optB88-vdW//r2SCAN+rVV10 predicts that an inhibitor layer of benzaldehyde (bound by benzaldehyde → C7H5O* + ½ H2) on Ru(0001) (clean surface) (in-plane cell area 1.57 nm²) (remark: r2SCAN+rVV10 missed its lab check on layers' densities and losses) has a reaction energy per added molecule (from 0 to 0.6 per nm²) of -2.58 eV, a reaction energy per added molecule (from 0.6 to 1.3 per nm²) of -2.57 eV, a reaction energy per added molecule (from 1.3 to 1.9 per nm²) of -2.51 eV, a reaction energy per added molecule (from 1.9 to 2.5 per nm²) of -1.25 eV and a reaction energy per added molecule (from 2.5 to 3.2 per nm²) of -0.38 eV. r2SCAN+rVV10 on rev-vdW-DF2 geometries predicts that an ordered monolayer of the phosphonic acid C6H7O3P (R-PO(OH)2 → RPO3H* + H*, R = phenyl, H* on a surface anion) on clean (0001) facet of α-phase Al<sub>2</sub>O<sub>3</sub> (remark: not checked against measurements; a small difference, which magnifies errors; at one density or more, protons moved, so the layer isn't quite the equation's product; at one density or more, includes a rearrangement of the surface) has a reaction energy per added molecule (on going from 2.56 to 3.41 per nm², negative if favourable) of -1.8 eV and a reaction energy per added molecule (on going from 3.41 to 5.11 per nm², negative if favourable) of -3.8 eV.